Calculated properties

A random alloy of V3Se2Te2 (C2/m) was studied in DFT-r2SCAN, where its average magnitude of the local V spin moment (atomic spheres) equals 1.99 μ_B.
Within r²SCAN+U, a disordered solid solution of Sr₁.₈₃₃Ba₀.₁₆₇Ti₆O₁₃ (C2/m, monoclinic) is found to have an average magnitude of the local Ti spin moment (atomic spheres) of 0.16 μ_B.
Within DFT-r2SCAN, a disordered solid solution of Mn₀.₇₅Zn₀.₂₅Se (F4̄3m, cubic) is found to have an average magnitude of the local Mn spin moment (atomic spheres) of 4.25 μ_B.
A random alloy of YSi0.75Co0.25 (Cmcm) was studied in DFT-r2SCAN, where its average magnitude of the local Co spin moment (atomic spheres) equals 1.43 μ_B.
Within r²SCAN+U, a disordered solid solution of LuFe₀.₇₅Ni₀.₂₅O₃ (Pnma, orthorhombic) is found to have an average magnitude of the local Fe spin moment (atomic spheres) of 3.90 μ_B and an average magnitude of the local Ni spin moment (atomic spheres) of 0.87 μ_B.
Within DFT-r2SCAN, a disordered solid solution of Co₂₁Ga₀.₅Ti₁.₅B₆ (Fm3̄m, cubic) is found to have an average magnitude of the local Co spin moment (atomic spheres) of 1.38 μ_B, an average magnitude of the local Ti spin moment (atomic spheres) of 0.40 μ_B and an average magnitude of the local B spin moment (atomic spheres) of 0.09 μ_B.
Within DFT-r2SCAN, a disordered solid solution of Gd₀.₈₇₅Lu₀.₁₂₅TaO₄ (P2/c, monoclinic) is found to have an average magnitude of the local Gd spin moment (atomic spheres) of 6.87 μ_B.
Within DFT-r2SCAN, a disordered solid solution of Mn₀.₂₅Sc₀.₇₅Se (Fm3̄m, cubic) is found to have an average magnitude of the local Mn spin moment (atomic spheres) of 4.27 μ_B.
A disordered solid solution of MnPd₀.₅Ir₀.₅ (P4/mmm, tetragonal) was studied in DFT-r2SCAN, where its average magnitude of the local Mn spin moment (atomic spheres) equals 3.85 μ_B.
A random alloy of YV0.75Fe0.25O3 (Pnma) was studied in r²SCAN+U, where its average magnitude of the local V spin moment (atomic spheres) equals 1.46 μ_B and its average magnitude of the local Fe spin moment (atomic spheres) equals 3.93 μ_B.
A random alloy of Ga0.875Mo0.125P (F-43m) was studied in DFT-r2SCAN, where its average magnitude of the local Mo spin moment (atomic spheres) equals 0.90 μ_B.
Within DFT-r2SCAN, a random alloy of Ti0.75Ta0.25Fe2 (P63/mmc) is found to have an average magnitude of the local Ti spin moment (atomic spheres) of 0.98 μ_B, an average magnitude of the local Ta spin moment (atomic spheres) of 0.47 μ_B and an average magnitude of the local Fe spin moment (atomic spheres) of 2.50 μ_B.
Within DFT-r2SCAN, a disordered solid solution of Rh₁.₅Co₀.₅MnGe (Fm3̄m, cubic) is found to have an average magnitude of the local Co spin moment (atomic spheres) of 1.48 μ_B, an average magnitude of the local Rh spin moment (atomic spheres) of 0.42 μ_B and an average magnitude of the local Mn spin moment (atomic spheres) of 3.69 μ_B.
A random alloy of Ba2LaRu0.5Bi0.5O6 (P-1) was studied in DFT-r2SCAN, where its average magnitude of the local Ru spin moment (atomic spheres) equals 1.63 μ_B and its average magnitude of the local O spin moment (atomic spheres) equals 0.05 μ_B.
Within r²SCAN+rVV10, a disordered solid solution of Rh₀.₁₂₅Cd₀.₈₇₅Se (P6₃mc, hexagonal) is found to have an average magnitude of the local Rh spin moment (atomic spheres) of 0.86 μ_B.
A disordered solid solution of Mn₀.₅Ni₀.₅O (Fm3̄m, cubic) was studied in r²SCAN+U, where its average magnitude of the local Mn spin moment (atomic spheres) equals 4.17 μ_B and its average magnitude of the local Ni spin moment (atomic spheres) equals 1.65 μ_B.
A disordered solid solution of Mg₀.₇₅Ni₁.₂₅V₂O₇ (P2₁/c, monoclinic) was studied in r²SCAN+U, where its average magnitude of the local Ni spin moment (atomic spheres) equals 1.68 μ_B.
A random alloy of Fe0.5Sc0.5F3 (R-3c) was studied in r²SCAN+U, where its average magnitude of the local Fe spin moment (atomic spheres) equals 4.10 μ_B.
A disordered solid solution of BaMg₀.₅Co₀.₅F₄ (P1, triclinic) was studied in r²SCAN+U, where its average magnitude of the local Co spin moment (atomic spheres) equals 2.62 μ_B.
Within r²SCAN+U, a random alloy of YTi0.875V0.125O3 (Pnma) is found to have an average magnitude of the local Ti spin moment (atomic spheres) of 0.63 μ_B and an average magnitude of the local V spin moment (atomic spheres) of 1.84 μ_B.
Within r²SCAN+U, a disordered solid solution of GdAl₀.₆₂₅V₀.₃₇₅O₃ (Pnma, orthorhombic) is found to have an average magnitude of the local Gd spin moment (atomic spheres) of 6.85 μ_B and an average magnitude of the local V spin moment (atomic spheres) of 1.48 μ_B.
A random alloy of Nb3.667V1.333Se4 (I4/m) was studied in DFT-r2SCAN, where its average magnitude of the local Nb spin moment (atomic spheres) equals 0.09 μ_B and its average magnitude of the local V spin moment (atomic spheres) equals 1.41 μ_B.
Within DFT-r2SCAN, a disordered solid solution of Mn₀.₂₅Ta₀.₇₅B₂ (P6/mmm, hexagonal) is found to have an average magnitude of the local Mn spin moment (atomic spheres) of 3.49 μ_B.
Within DFT-r2SCAN, a disordered solid solution of Fe₀.₅Au₀.₅ (Im3̄m, cubic) (remark: The cell didn't keep the structure that is given, since it was strained by 21%, so its values are those of a distorted form) is found to have an average magnitude of the local Au spin moment (atomic spheres) of 0.06 μ_B and an average magnitude of the local Fe spin moment (atomic spheres) of 3.10 μ_B.
A random alloy of Mn0.5Zn0.5Ni (Pm-3m) was studied in DFT-r2SCAN, where its average magnitude of the local Mn spin moment (atomic spheres) equals 3.67 μ_B and its average magnitude of the local Ni spin moment (atomic spheres) equals 0.71 μ_B.
Within DFT-r2SCAN, a disordered solid solution of Co₂Fe₀.₇₅Ta₀.₂₅Ga (Fm3̄m, cubic) is found to have an average magnitude of the local Co spin moment (atomic spheres) of 1.22 μ_B, an average magnitude of the local Fe spin moment (atomic spheres) of 3.00 μ_B and an average magnitude of the local Ta spin moment (atomic spheres) of 0.17 μ_B.
Within r²SCAN+rVV10, a random alloy of Y4.5Zr1.5FeSb2 (P-62m) is found to have an average magnitude of the local Y spin moment (atomic spheres) of 0.17 μ_B, an average magnitude of the local Zr spin moment (atomic spheres) of 0.15 μ_B and an average magnitude of the local Fe spin moment (atomic spheres) of 2.40 μ_B.
Within r²SCAN+U, a disordered solid solution of CaZr₀.₁₂₅V₀.₈₇₅O₃ (Pnma, orthorhombic) is found to have an average magnitude of the local V spin moment (atomic spheres) of 0.76 μ_B.
A random alloy of Cr0.5Zr0.5N (Fm-3m) was studied in DFT-r2SCAN, where its average magnitude of the local Cr spin moment (atomic spheres) equals 2.43 μ_B.
Within r²SCAN+U, a disordered solid solution of Sr₂V₀.₇₅Mn₀.₂₅O₄ (I4/mmm, tetragonal) is found to have an average magnitude of the local V spin moment (atomic spheres) of 0.58 μ_B and an average magnitude of the local Mn spin moment (atomic spheres) of 3.06 μ_B.
Within DFT-r2SCAN, a disordered solid solution of Mo₀.₇₅Cr₀.₂₅ (Im3̄m, cubic) is found to have an average magnitude of the local Cr spin moment (atomic spheres) of 2.05 μ_B and an average magnitude of the local Mo spin moment (atomic spheres) of 0.47 μ_B.
A disordered solid solution of GdNb₀.₆₂₅Ta₀.₃₇₅O₄ (C2/c, monoclinic) was studied in DFT-r2SCAN, where its average magnitude of the local Gd spin moment (atomic spheres) equals 6.88 μ_B.